Simulation summary

According to B3LYP-D4/C-PCM with no outer waters, [Hg(C2O4)(H2O)3](aq) (distorted square pyramidal, singlet, ligand bound by 2 carboxyl O; ligand, in any protonation state: oxalate) has a r(O–H) for the most positive H of 0.973 Å, a zero-point energy of 253.9 kJ mol⁻¹ and a CN_Hg of 5.
According to r²SCAN+rVV10, HfBr4 adsorbed on Si0.5Ge0.5(100)-(2×1), with one H on each dimer atom (coverage 0.82 per nm², intact) (remark: one random arrangement of the alloy) has a d_min(Hf_ads-H_surf) of 2.27 Å and a largest change in d(Br–Hf) from the free to the adsorbed molecule of 0.025 Å.
At the r²SCAN+rVV10//rev-vdW-DF2 level, PO/Mo(321) (remark: the same calculation in rev-vdW-DF2 missed its lab check) shows a ΔEf (vs. H2O(g), PH3(g), H2(g)) of -3.22 eV.
According to PBEsol on rescaled r²SCAN geometries, the substitutional Ta-Cl pair (both on Cu sites) in Cu in Fm-3m (108-site supercell, 4.01 Å apart, on lattice sites 3.57 Å apart, sharing no host neighbours) (remark: the same calculation in r2SCAN missed its lab check on indium's pairs in Cu and Ag; the interaction reaches far, so further shells and periodic images may matter) has a binding energy of the complex (positive if association is favoured) of -0.141 eV.
According to DFT (r2SCAN), interstitial H in amorphous In-Ga oxide (In:Ga = 1:1) (Fermi level at the conduction band minimum, against ½H2) (remark: a learned potential made the glass; the activation energy is too high, to judge by measurements) has a std. dev. over samples of the combined lowest formation energy and long-range migration barrier, charge +1 of 0.09 eV.
At the transition-state theory on ωB97M-V//r²SCAN+rVV10 level, the reaction O-H* + HfCp2Cl2 → O-Hf(C5H5)Cl2* + CpH (HfCp2Cl2 = dichlorobis(cyclopentadienyl)hafnium) at a full inhibitor layer of (dimethylamino)trimethylsilane (bound by SiMe3(NMe2) + H* → SiC3H9* + C2H7N; 2.5 per nm²), less one molecule per cell, on amorphous HfO2 with 6.7 OH/nm² (1.19 nm² cell, gas at 10 Pa) (remark: not checked against measurements; from a constrained structure, not a true saddle; one patch of a glass that a learned potential made; other bonds change too; with estimated vibrations) shows a log10 of the site-normalised net rate (s⁻¹) at 150 °C, parallel reactions not considered of -18.2, a log10 of the site-normalised net rate (s⁻¹) at 250 °C, parallel reactions not considered of -15.0 and a log10 of the site-normalised net rate (s⁻¹) at 350 °C, parallel reactions not considered of -12.9.
According to r²SCAN+rVV10, OH-for-S substitution in a free-standing octahedral (1T) ZrS2 monolayer (remark: depends on the cell's size; such values missed their lab check) has a (0/−) charge transition level above the VBM of 1.97 eV, a (0/−) charge transition level below the CBM of -0.44 eV and an absolute (0/-1) transition level (vacuum level = 0) of -4.83 eV.
According to DFT (r2SCAN), a silicon interstitial defect in C-type O3Y2 (remark: the spin is unsure; a lower state may be missing) has a number of unpaired electrons (q = +4) of 0.0, a number of unpaired electrons (q = +2) of 0.0, a number of unpaired electrons (q = 0) of 0.0, a number of unpaired electrons (q = -1) of 1, a number of unpaired electrons (q = -2) of 0.0 and a Si site-projected magnetic moment inside the PAW augmentation sphere, defect charge -1 of 0.06 Bohr magnetons.
According to DLPNO-CCSD(T)/CBS//B3LYP-D4 plus ωB97M-V/SMD solvation with no outer waters and a literature proton hydration energy, the aqueous equilibrium C2H5N4⁺ ⇌ C2H4N4 + H⁺ (ligand, in any protonation state: 3-amino-1,2,4-triazole) (remark: the same calculation in ωB97M-V/SMD missed its lab check; the method's mean absolute error on like measurements is 3.2 log units) has a pK_a at 25 °C of 2.9.
At the ωB97M-V without VV10//ωB97X-D3(BJ) level, gaseous Ga(EtCp)Me2 (name: (ethylcyclopentadienyl)dimethylgallium) (remark: not checked against measurements) shows a mean static electronic polarizability ⟨α⟩ of 20.1 Å^3.
At the rev-vdW-DF2 level, the reaction Ni(tmeda)(C2H5)Cl* → Ni(tmeda)Cl* + C2H5* on Al/Ni-terminated NiAl(110) (tmeda: tetramethylethylenediamine) (remark: this method missed its lab check) shows a reaction barrier measured from the adsorbed reactant of 0.92 eV.
At the DFT (r2SCAN) level, one Cl atom replacing one O atom in amorphous In-Ga-Zn oxide (In:Ga:Zn atomic ratio 3:1:1) (at an O site originally bonded to Ga at 1.85 Å, Ga at 1.95 Å, In at 2.16 Å) (remark: a learned potential made the glass; not checked against measurements; one site in one model) shows a reaction energy Er for occupying the vacant O site from ½Cl2 (charge state going from 0 to +1, electron chemical potential at the CBM, negative if downhill) of -3.27 eV and a reaction energy Er for occupying the vacant O site from ½Cl2 (charge state going from +2 to +1, electron chemical potential at the CBM, negative if downhill) of -0.64 eV.
At the CCSD(T)//ωB97X-D3(BJ) level, gaseous NFBr (name: bromofluoronitrogen) (remark: not checked against measurements) shows an ionisation energy (vertical) of 10.42 eV, an adiabatic IP of 10.31 eV, an electron affinity at the fixed neutral geometry of 1.30 eV, an adiabatic electron affinity (AEA) with the anion as a loose complex of fragments of 1.94 eV and a vertical detachment energy of the anion (weakly bound fragments) of 3.28 eV.
At the ωB97M-V//ωB97X-D3(BJ) level, the dipolar dissociation (DD) channel e⁻ + SnBrI3 → I⁻ + [SnBrI2]⁺ + e⁻ (gas phase) (remark: not checked against measurements) shows a thermochemical threshold at 0 K of 7.19 eV.
At the PBEsol + Boltzmann transport with a constant mean free path level, Cu4Pd in P42/m (r2SCAN structure) (remark: the same calculation in r2SCAN missed its lab check) shows a weak-field ordinary Hall coefficient at 295 K with the magnetic field along the a axis of -1.35 ×10⁻¹⁰ m³/C, a RH (ordinary, B → 0, B ∥ c, T = 295 K, negative if electron-like) of 2.01 ×10⁻¹⁰ m³/C and an orientationally averaged weak-field ordinary Hall coefficient at 295 K of -0.232 ×10⁻¹⁰ m³/C.
According to r²SCAN + Boltzmann transport with a constant mean free path, Cu2Sc in I4/mmm (r2SCAN structure) (remark: this method missed its lab check) has a Hall carrier density at 295 K from the absolute value of the average Hall coefficient of 21.0 ×10²² cm⁻³ and a 295 K Hall mobility per nm of MFP of 0.213 cm²/Vs.
According to HSE06//r²SCAN+rVV10, bare 2×1-reconstructed diamond(100), dimers symmetric, following hydrogen adsorption to 23.7 × 10¹⁴ cm⁻² (1.01 nm² cell) (remark: a rebuilt layer, which a real surface needn't reach; r2SCAN+rVV10 missed its lab check on level shifts; r2SCAN+rVV10's magnetism here may be an artefact) has a highest occupied energy level of the slab with respect to vacuum of -4.66 eV and a CBM of the slab vs. vacuum of -0.59 eV.
According to optB88-vdW//rev-vdW-DF2, the elementary step cyclo[CH(O)CHCHCHCHCH]* → cyclo[CCHCH(O)CHCHCH]* + H* on the Ru(0001) surface (remark: not checked against measurements) has a reaction energy E_rxn, non-interacting separate adsorbates of 0.39 eV.
At the HSE06 on r²SCAN geometries level, an extra Cu atom in borosilicate glass with four B to 15 Si (charge +2, Fermi level at mid-gap, mean over cells' lowest sites) (remark: not checked against measurements; the glass is a bond-switching model) shows an incorporation energy relative to an isolated Cu atom of 1.30 eV.
According to PBEsol on rescaled r²SCAN geometries, a free-standing 4.97 nm thick (111) film of NiSi2 in Fm-3m (48 atomic layers, both faces Si-terminated and cut 0.78 Å above the next Ni layer) has a density of states at the Fermi level of 0.296 states/(eV atom).
According to r²SCAN+rVV10, (Ca, Zr)-codoped w-AlN with Ca on 8.33% and Zr on 8.33% of cation sites ((0001) film at -2% biaxial strain, one quasi-random Al40Ca4Zr4N48 cell) has a Bader charge of Al (average) of 2.49 e, a Bader charge of Ca (average) of 1.42 e, a Bader charge of Zr (average) of 2.29 e and a Bader charge of N (average) of -2.39 e.
According to transition-state theory on ωB97M-V//r²SCAN+rVV10, HfI4 adsorbed on Si(100) (2×1) reconstructed surface with every dimer atom capped by one H (1.18 nm² cell, gas at 10 Pa) (remark: not checked against measurements) has a log10 θeq of the intact molecule at 250 °C, neglecting reactions of -8.6.
At the r²SCAN on r²SCAN+rVV10 geometries level, a surface Co atom (bonded to H and 9 Co; level with the adsorbate-free surface's top heavy atom; one of 4 alike) beside reacted SiH2Cl2 (split into Cl2Si (on Co) and 2 × H (on Co)) on pristine Co(0001) (coverage 1.19 per nm²) (remark: other products may be lower) shows a Bader atomic charge q(Co) in the electronic ground state of 0.07 e, a final-state Bader charge of Co, including the core-hole charge of -0.06 e, a ground-state spin moment on the cobalt atom of 1.82 Bohr magnetons and a μ_spin(Co) with the core hole of 0.47 Bohr magnetons.
At the harmonic transition-state theory on r²SCAN+rVV10//rev-vdW-DF2 level, the surface step AlH(CH3)2Cl* + RhCl2* → Al(CH3)2Cl* + RhHCl2* on the Al/Rh-terminated (110) face of RhAl (remark: the same calculation in rev-vdW-DF2 missed its lab check on barriers; a bond is so stretched that an adsorbate may be little more than its pieces; close to its periodic image, so may depend on the cell's size; only an estimate, as no saddle converged; further bonds break past the saddle) shows a log10 of the forward rate constant in s⁻¹ at 200 °C, per site at unit coverages of 4.7, a log10 of the forward rate constant in s⁻¹ at 300 °C, per site at unit coverages of 6.2 and a log10 of the forward rate constant in s⁻¹ at 400 °C, per site at unit coverages of 7.2.